Relaxed structures from a DFT study of Ti on Ga's site at the Ga core of the 90° Shockley partial in GaAs (F-43m)

They can include metastable forms and reference structures, such as a clean host or a free molecule. Learned potentials proposed many of the starting structures, and made any amorphous part.

The defect in the dipole's cell (As288Ga287Ti, charge -1, net moment 2 μB), relaxed in r2SCAN:
576
Lattice="19.6274 -19.6999 0.0151 21.968 19.6999 -0.0305 0 0 16.0337" pbc="T T T"
As 20.424 -16.822 0.014
As 15.678 -13.534 0.013
As 22.619 -13.529 0.007
Ga 17.998 -12.711 0.014
As 10.984 -10.259 0.02
As 17.969 -10.25 0.011
As 24.877 -10.235 0.001
Ga 20.288 -9.433 0.008
As 20.325 -6.975 0.008
As 27.199 -6.992 -0.002
Ga 22.642 -6.151 0.004
Ga 29.502 -6.201 0.012
Ga 15.708 -6.141 0.002
As 15.838 -3.685 -0.002
As 22.763 -3.692 0.003
As 29.551 -3.75 0.003
Ga 3.781 -2.866 0.014
Ga 18.195 -2.868 0.003
Ga 25.082 -2.862 -0.006
As 18.531 -0.423 0.004
Ga 1.103 0.42 0.026
As 35.441 2.82 0.005
As 21.142 2.871 -0.002
As 14.357 2.996 -0.006
Ga 16.639 3.749 0.001
Ga 23.475 3.706 -0.005
Ga 37.749 3.706 -0.008
As 30.601 6.101 0.024
As 16.71 6.184 0.004
As 23.583 6.162 -0.003
Ga 19.003 6.991 -0.003
Ga 25.914 6.976 0.002
Ga 32.939 6.951 -0.001
As 12.132 9.41 -0.016
As 19.023 9.438 -0.001
As 25.949 9.438 -0.003
Ga 14.43 10.204 0.018
Ga 21.32 10.265 -0.008
Ga 28.275 10.263 0.009
As 21.281 12.719 -0.011
As 28.254 12.727 -0.01
Ga 16.684 13.47 -0.015
Ga 23.583 13.547 -0.014
Ga 18.842 16.8 -0.022
As 3.436 -0.41 0.081
Ga 7.885 0.38 0.076
Ga 30.588 3.612 0.071
As 14.403 12.641 0.052
Ga 31.858 -3.01 0.176
Ga 13.883 0.614 0.272
As 32.401 -0.631 0.649
Ga 11.639 0.598 1.309
As 34.707 -0.599 1.776
Ga 12.186 -6.054 1.944
As 12.255 -3.572 1.854
As 28.775 -0.467 1.948
Ga 24.317 0.424 1.944
As 10.967 2.924 1.902
Ga 8.703 7.013 1.946
As 16.976 -16.819 2.017
Ga 19.278 -15.984 2.021
As 19.167 -13.532 2.016
As 26.044 -13.503 1.991
Ga 14.47 -12.747 2.019
Ga 21.472 -12.711 2.013
As 14.468 -10.264 2.011
As 21.439 -10.257 2.01
As 28.306 -10.256 1.988
Ga 30.616 -9.504 1.998
Ga 9.823 -9.395 2.029
Ga 16.802 -9.434 2.017
Ga 23.741 -9.43 2.009
As 30.606 -7.078 2.002
As 16.843 -6.966 2.021
As 23.77 -6.979 2.007
As 9.839 -6.907 2.013
Ga 19.179 -6.152 2.014
Ga 26.075 -6.17 2
As 19.308 -3.692 2.02
As 26.167 -3.715 1.998
As 5.002 -3.633 2.019
Ga 35.108 -3.011 2.001
Ga 21.643 -2.857 2.005
Ga 28.472 -2.923 2.006
Ga 14.691 -2.811 1.982
As 21.962 -0.409 1.993
Ga 17.498 0.411 2.034
Ga 39.271 0.427 1.981
As 4.218 2.911 2.005
As 17.717 2.868 2.005
As 24.637 2.872 1.99
Ga 34.154 3.564 2.01
Ga 20.02 3.7 2.005
Ga 27.012 3.668 1.999
Ga 6.489 3.755 1.966
Ga 13.21 3.816 1.972
As 27.089 6.14 2
As 34.102 6.068 1.996
As 13.269 6.235 2.001
As 20.13 6.156 2.002
Ga 29.438 6.944 2.035
Ga 15.574 6.983 2.008
Ga 22.439 6.99 2.002
As 15.58 9.418 2.019
As 22.476 9.449 1.999
As 29.466 9.433 2.011
Ga 17.869 10.242 2.004
Ga 24.793 10.279 1.999
As 17.829 12.689 2.001
As 24.77 12.744 1.993
Ga 20.114 13.524 1.993
Ga 27.091 13.591 1.997
As 19.998 15.976 1.982
Ga 22.274 16.819 1.98
As 21.957 19.276 1.99
Ga 32.892 -6.297 2.096
Ti 7.394 -2.764 2.057
As 15.208 -0.4 2.063
Ga 4.586 0.477 2.072
As 31.708 2.764 2.118
As 32.86 -3.871 2.196
As 6.94 -0.29 2.233
Ga 31.046 0.376 2.404
As 11.76 -0.369 3.64
Ga 11.235 -2.765 3.937
As 38.099 -0.431 3.937
Ga 27.654 0.395 3.922
Ga 35.719 0.406 3.883
Ga 9.861 3.808 3.929
As 9.848 6.238 3.943
As 20.431 -16.821 4.025
Ga 22.717 -15.981 4.035
As 15.676 -13.544 4.018
As 22.614 -13.533 4.021
Ga 17.997 -12.718 4.019
Ga 24.908 -12.718 4.011
As 10.985 -10.268 4.027
As 17.972 -10.259 4.016
As 24.866 -10.272 4.01
Ga 27.162 -9.474 3.998
Ga 13.307 -9.391 4.007
Ga 20.29 -9.439 4.014
As 20.329 -6.982 4.013
As 27.16 -7.041 4.004
As 13.329 -6.902 3.985
Ga 29.468 -6.322 4.005
Ga 22.642 -6.152 4.009
Ga 15.684 -6.11 4.024
Ga 8.698 -6.012 4.038
As 29.464 -3.908 3.994
As 36.232 -3.765 4.024
As 22.761 -3.697 4.005
As 15.784 -3.644 4.034
Ga 3.761 -2.876 4.014
Ga 25.076 -2.873 3.999
Ga 18.164 -2.849 4.021
As 3.428 -0.417 4.028
As 25.347 -0.421 3.98
Ga 1.115 0.423 4.007
Ga 20.864 0.421 4.028
As 28.15 2.825 4.024
As 14.286 2.869 3.96
As 21.155 2.873 4.005
As 35.416 2.852 4.001
As 7.571 3.025 4.003
Ga 16.581 3.683 4.003
Ga 23.488 3.704 3.997
Ga 37.748 3.696 3.985
As 16.682 6.138 4.01
As 23.598 6.167 4.001
Ga 32.941 6.938 4.007
Ga 12.139 7.02 4.003
Ga 18.981 6.962 4.005
Ga 25.929 6.991 4
As 12.13 9.446 4.006
As 19.011 9.415 4.003
As 25.974 9.463 3.999
Ga 14.439 10.198 4.031
Ga 21.309 10.252 4.003
Ga 28.305 10.309 4.005
As 21.272 12.707 3.997
As 28.317 12.796 3.996
Ga 16.686 13.488 4.013
Ga 23.573 13.537 3.995
As 23.437 15.989 3.992
Ga 18.848 16.818 3.983
As 8.772 -3.509 4.059
As 18.517 -0.405 4.08
Ga 14.054 0.396 4.052
Ga 30.574 3.604 4.117
As 30.597 6.094 4.064
As 14.421 12.625 4.064
Ga 31.685 -3.037 4.196
Ga 8.053 0.638 4.303
As 31.179 -0.644 4.695
Ga 10.304 0.597 5.321
As 28.867 -0.609 5.785
As 34.79 -0.473 5.933
Ga 39.258 0.417 5.948
As 10.939 2.92 5.908
As 16.956 -16.826 6.024
Ga 19.265 -15.997 6.029
As 19.159 -13.54 6.027
As 26.041 -13.495 6.032
Ga 14.506 -12.706 6.022
Ga 21.465 -12.718 6.028
As 21.431 -10.263 6.022
As 28.309 -10.258 6.002
As 14.486 -10.238 6.009
Ga 30.611 -9.479 6.026
Ga 9.824 -9.404 6.033
Ga 16.817 -9.425 6.019
Ga 23.733 -9.441 6.012
As 30.603 -7.051 6.031
As 16.857 -6.965 6.013
As 23.757 -6.992 6.014
As 9.842 -6.916 6.036
Ga 19.19 -6.151 6.016
Ga 26.062 -6.198 6.01
Ga 12.187 -6.058 6.013
As 26.131 -3.753 6.011
As 5 -3.694 6.005
As 19.319 -3.697 6.012
As 12.262 -3.572 6.024
Ga 28.428 -3.007 5.979
Ga 21.654 -2.863 6.011
Ga 35.075 -2.934 6.011
Ga 7.313 -2.811 6.011
As 21.982 -0.416 6.02
Ga 24.301 0.436 6.002
As 4.231 2.881 6.018
As 17.696 2.865 6.014
As 24.621 2.882 6.009
Ga 13.23 3.712 5.972
Ga 20.014 3.688 6.006
Ga 26.981 3.697 6.002
Ga 34.231 3.682 6.037
Ga 6.492 3.768 6.033
As 20.124 6.148 6.009
As 34.154 6.147 6.012
As 13.256 6.162 5.991
As 27.078 6.161 6.012
Ga 8.709 7.004 5.965
Ga 15.555 6.958 6.015
Ga 22.436 6.977 6.004
Ga 29.424 6.971 6.042
As 15.575 9.399 6.031
As 22.471 9.436 6.005
As 29.459 9.451 6.018
Ga 17.868 10.223 6.008
Ga 24.786 10.26 6.003
As 17.837 12.669 6.005
As 24.754 12.72 5.997
Ga 20.116 13.529 6
Ga 27.07 13.552 5.992
As 20 15.985 5.993
Ga 22.279 16.827 5.997
As 21.98 19.286 5.983
Ga 32.899 -6.284 6.077
As 32.863 -3.855 6.141
Ga 14.66 -2.783 6.068
As 6.75 -0.399 6.101
Ga 4.467 0.417 6.059
Ga 17.322 0.42 6.077
As 31.904 2.818 6.132
As 14.932 -0.331 6.202
Ga 32.535 0.424 6.411
As 10.2 -0.387 7.635
Ga 10.821 -2.774 7.91
Ga 27.875 0.41 7.894
Ga 35.918 0.378 7.91
Ga 9.872 3.77 7.928
As 20.43 -16.825 8.033
Ga 22.72 -15.995 8.033
As 15.678 -13.535 8.03
As 22.622 -13.537 8.029
Ga 17.999 -12.712 8.033
Ga 24.903 -12.674 8.024
As 10.985 -10.26 8.041
As 17.97 -10.251 8.028
As 24.877 -10.233 8.02
Ga 13.317 -9.42 8.018
Ga 20.289 -9.432 8.027
Ga 27.182 -9.437 8.006
As 20.326 -6.975 8.026
As 27.199 -6.991 8.015
As 13.362 -6.948 7.996
Ga 22.643 -6.151 8.021
Ga 29.502 -6.201 8.029
Ga 8.599 -6.118 8.03
Ga 15.71 -6.141 8.021
As 36.221 -3.79 8
As 8.508 -3.659 8.032
As 15.845 -3.686 8.021
As 22.764 -3.692 8.02
As 29.551 -3.75 8.019
Ga 3.814 -2.864 8.027
Ga 18.199 -2.867 8.023
Ga 25.083 -2.862 8.011
As 18.533 -0.423 8.021
As 25.484 -0.42 7.952
As 38.222 -0.437 7.979
Ga 1.114 0.417 8.049
Ga 20.853 0.422 8.006
As 35.442 2.82 8.022
As 7.628 2.879 8.006
As 21.142 2.871 8.015
As 28.181 2.853 7.984
As 14.358 2.999 8.01
Ga 23.475 3.706 8.012
Ga 37.75 3.705 8.01
Ga 16.64 3.75 8.018
As 30.601 6.102 8.04
As 9.841 6.204 7.963
As 16.71 6.185 8.021
As 23.584 6.163 8.014
Ga 12.138 6.981 7.992
Ga 19.004 6.992 8.014
Ga 25.915 6.976 8.018
Ga 32.939 6.95 8.017
As 12.133 9.411 8.001
As 19.023 9.438 8.016
As 25.949 9.439 8.013
Ga 14.43 10.205 8.034
Ga 21.321 10.265 8.009
Ga 28.275 10.262 8.023
As 21.282 12.719 8.005
As 28.249 12.727 8.007
Ga 16.685 13.47 8.002
Ga 23.585 13.545 8.003
As 23.476 16 7.995
Ga 18.842 16.799 7.998
As 3.454 -0.414 8.102
Ga 7.91 0.397 8.082
Ga 30.587 3.612 8.087
As 14.403 12.641 8.069
Ga 31.857 -3.01 8.193
Ga 13.887 0.616 8.29
As 32.401 -0.631 8.667
Ga 11.642 0.608 9.322
As 34.705 -0.6 9.791
As 12.244 -3.568 9.869
As 10.968 2.929 9.915
As 16.979 -16.82 10.034
Ga 19.282 -15.987 10.038
As 19.169 -13.534 10.033
As 26.045 -13.506 10.009
Ga 14.47 -12.75 10.035
Ga 21.474 -12.714 10.031
As 14.47 -10.267 10.028
As 21.44 -10.259 10.027
As 28.306 -10.259 10.006
Ga 30.615 -9.505 10.016
Ga 9.819 -9.392 10.044
Ga 16.803 -9.435 10.034
Ga 23.741 -9.43 10.027
As 30.605 -7.079 10.019
As 16.846 -6.967 10.039
As 23.77 -6.979 10.024
As 9.832 -6.899 10.03
Ga 19.181 -6.152 10.032
Ga 26.075 -6.171 10.017
Ga 12.182 -6.051 9.961
As 5.026 -3.669 10.041
As 19.312 -3.692 10.038
As 26.167 -3.715 10.015
Ga 35.105 -3.013 10.017
Ga 21.646 -2.857 10.022
Ga 28.471 -2.923 10.023
Ga 14.688 -2.81 9.999
As 28.775 -0.467 9.964
As 21.963 -0.409 10.01
Ga 24.317 0.424 9.961
Ga 39.274 0.426 9.998
As 4.237 2.872 10.021
As 17.716 2.868 10.022
As 24.637 2.872 10.007
Ga 34.153 3.562 10.026
Ga 20.019 3.698 10.022
Ga 27.012 3.668 10.015
Ga 6.491 3.753 9.985
Ga 13.211 3.819 9.988
As 27.089 6.14 10.017
As 34.103 6.064 10.011
As 13.27 6.237 10.018
As 20.128 6.154 10.019
Ga 8.704 7.01 9.964
Ga 15.574 6.984 10.025
Ga 22.437 6.987 10.019
As 15.581 9.419 10.036
As 22.473 9.445 10.016
As 29.464 9.432 10.027
Ga 17.87 10.242 10.021
Ga 24.788 10.272 10.017
As 17.83 12.689 10.018
As 24.763 12.733 10.011
Ga 20.115 13.524 10.01
Ga 27.082 13.57 10.016
As 20.004 15.976 9.999
Ga 22.284 16.816 9.997
As 21.961 19.273 10.007
Ga 32.892 -6.298 10.113
Ga 7.346 -2.793 10.079
As 15.209 -0.4 10.081
Ga 4.652 0.423 10.089
Ga 17.498 0.411 10.051
As 31.707 2.763 10.135
Ga 29.438 6.943 10.051
As 32.857 -3.872 10.213
As 7.035 -0.34 10.228
Ga 31.045 0.376 10.421
As 11.749 -0.36 11.657
Ga 11.198 -2.751 11.931
Ga 27.654 0.395 11.939
Ga 35.716 0.405 11.899
Ga 9.857 3.797 11.946
As 20.437 -16.824 12.04
Ga 22.729 -15.994 12.042
As 15.676 -13.545 12.035
As 22.618 -13.543 12.035
Ga 17.997 -12.719 12.034
Ga 24.909 -12.721 12.028
As 10.987 -10.274 12.036
As 17.973 -10.26 12.033
As 24.866 -10.274 12.027
Ga 27.162 -9.476 12.015
Ga 13.307 -9.393 12.022
Ga 20.29 -9.439 12.03
As 20.33 -6.982 12.03
As 27.16 -7.042 12.021
As 13.33 -6.903 11.998
Ga 29.468 -6.323 12.022
Ga 22.642 -6.151 12.026
Ga 15.686 -6.111 12.038
Ga 8.677 -6.008 12.042
As 29.463 -3.909 12.011
As 36.23 -3.765 12.039
As 22.763 -3.697 12.023
As 15.786 -3.645 12.047
As 8.704 -3.499 12.041
Ga 3.786 -2.878 12.036
Ga 25.077 -2.873 12.017
Ga 18.165 -2.849 12.036
As 3.444 -0.422 12.038
As 25.347 -0.421 11.997
As 38.096 -0.432 11.95
Ga 1.125 0.42 12.018
Ga 20.864 0.421 12.045
As 28.149 2.825 12.041
As 14.283 2.868 11.976
As 21.154 2.872 12.022
As 35.416 2.851 12.017
As 7.572 2.995 12.014
Ga 16.579 3.682 12.02
Ga 23.488 3.702 12.014
Ga 37.748 3.695 12
As 16.681 6.137 12.027
As 9.846 6.229 11.961
As 23.597 6.165 12.018
Ga 32.942 6.934 12.02
Ga 12.136 7.016 12.02
Ga 18.98 6.961 12.022
Ga 25.928 6.989 12.018
As 12.128 9.443 12.023
As 19.01 9.414 12.02
As 25.971 9.459 12.017
Ga 14.438 10.196 12.048
Ga 21.308 10.251 12.02
Ga 28.303 10.301 12.024
As 21.271 12.706 12.015
As 28.308 12.786 12.015
Ga 16.685 13.487 12.029
Ga 23.572 13.533 12.012
As 23.455 15.987 12.004
Ga 18.846 16.817 11.995
As 18.517 -0.406 12.097
Ga 14.05 0.394 12.067
Ga 30.573 3.603 12.134
As 30.596 6.093 12.081
As 14.42 12.624 12.081
Ga 31.683 -3.038 12.213
Ga 8.069 0.606 12.317
As 31.178 -0.644 12.712
Ga 10.304 0.593 13.361
As 28.866 -0.609 13.801
As 10.939 2.918 13.929
As 16.956 -16.826 14.039
Ga 19.265 -15.997 14.041
As 19.159 -13.54 14.041
As 26.044 -13.504 14.046
Ga 14.506 -12.707 14.038
Ga 21.465 -12.718 14.037
As 21.431 -10.264 14.037
As 28.309 -10.261 14.019
As 14.486 -10.238 14.024
Ga 30.61 -9.481 14.043
Ga 9.826 -9.413 14.038
Ga 16.817 -9.425 14.034
Ga 23.733 -9.441 14.029
As 30.603 -7.052 14.048
As 16.857 -6.966 14.029
As 23.757 -6.992 14.031
As 9.846 -6.93 14.026
Ga 19.19 -6.152 14.032
Ga 26.062 -6.198 14.027
Ga 12.185 -6.061 14.022
As 26.131 -3.753 14.028
As 4.995 -3.699 14.036
As 19.319 -3.697 14.028
As 12.251 -3.572 14.012
Ga 28.428 -3.008 13.996
Ga 21.654 -2.863 14.028
Ga 35.074 -2.934 14.027
Ga 7.308 -2.824 14.022
As 34.789 -0.472 13.95
As 21.982 -0.416 14.037
Ga 24.301 0.436 14.019
Ga 39.256 0.417 13.96
As 4.231 2.878 14.036
As 17.694 2.864 14.03
As 24.621 2.882 14.026
Ga 13.23 3.711 13.99
Ga 20.012 3.687 14.023
Ga 26.981 3.696 14.019
Ga 6.496 3.755 14.043
As 20.122 6.147 14.025
As 34.153 6.146 14.027
As 13.256 6.16 14.008
As 27.078 6.159 14.029
Ga 8.709 7 13.982
Ga 15.554 6.957 14.032
Ga 22.435 6.976 14.021
As 15.574 9.398 14.048
As 22.469 9.434 14.022
As 29.459 9.448 14.036
Ga 17.867 10.223 14.025
Ga 24.784 10.258 14.021
As 17.836 12.668 14.022
As 24.752 12.717 14.015
Ga 20.115 13.529 14.017
Ga 27.068 13.547 14.013
As 19.998 15.985 14.003
Ga 22.276 16.827 14.001
As 21.979 19.286 13.991
Ga 32.899 -6.285 14.094
Ga 14.654 -2.783 14.072
As 6.745 -0.411 14.117
Ga 4.465 0.413 14.077
Ga 17.321 0.419 14.092
As 31.903 2.818 14.149
Ga 34.231 3.682 14.053
Ga 29.423 6.969 14.06
As 32.862 -3.856 14.157
As 14.929 -0.332 14.217
Ga 32.533 0.423 14.428
As 10.185 -0.403 15.67
Ga 10.838 -2.792 15.912
Ga 27.876 0.41 15.912
Ga 35.918 0.378 15.927
Ga 9.87 3.765 15.949
Ga 22.709 -15.983 16.04
Ga 24.904 -12.677 16.036
Ga 13.316 -9.42 16.032
Ga 27.182 -9.437 16.022
As 13.361 -6.947 16.008
Ga 8.621 -6.153 16.024
As 36.221 -3.789 16.015
As 8.547 -3.71 16.016
As 25.485 -0.42 15.969
As 38.222 -0.436 15.993
Ga 20.852 0.422 16.022
As 7.625 2.873 16.024
As 28.181 2.853 16.001
As 9.839 6.201 15.982
Ga 12.137 6.979 16.01
As 23.451 16 16.004
